Computed values

Within optB88-vdW, NaLi2AgIn2Ga2S8 (space group C2) is found to have a formation energy referenced to the I-4 phases of NaLiInGaS4 and LiAgInGaS4 of 1.833 meV/atom. A Se atom occupying a Br lattice site (next to 2 Ca) in Rb2CaBr4 (space group C2/m) (on 1 of 20 sublattice sites) was studied in DFT-PBEsol, where its calculated widest gap in the density of states around EF equals 2.929 eV and its calculated highest occupied to lowest unoccupied eigenvalue gap equals 0.678 eV. An Ag atom occupying a Pd lattice site in TaPd2 (space group Immm) (on 1 of 18 sublattice sites) was studied in DFT (r2SCAN), where its electronic DOS in a window of about ±0.4 eV centered on the Fermi energy equals 0.549 states/eV per atom. A neutral native Br interstitial in LiBrF4 (space group I-4) (cell size N_atoms = 48) was studied in r2SCAN+D4 (remark: doubtful), where its total magnetization of the cell equals 0.333 μ_B and its largest local magnetic moment (spin contribution) equals 0.179 μ_B. Y4ZnGa3 (space group Imm2) was studied in MACE-MPA-0 (machine-learned potential), where its formation energy per atom equals -0.58 eV/atom. Within hybrid DFT (HSE06), a neutral vacant Tl site in KTlAu2Te2 (space group P-3m1) (cell size N_atoms = 24) is found to have an electronic DOS in a window of about ±0.4 eV centered on the Fermi energy of 0.113 states/eV per atom. Within PET-OMat-S (machine-learned potential), a substitutional Cu atom in Ru (space group Fm-3m) (on 1 of 27 sublattice sites) is found to have a substitution energy of 0.56 eV. Within r2SCAN-L, a Sc atom occupying a Rh lattice site in PdRhSe3 (space group R-3) (on 1 of 6 sublattice sites) (remark: doubtful: it includes the strain energy of another functional's geometry) is found to have a substitution energy of -2.66 eV.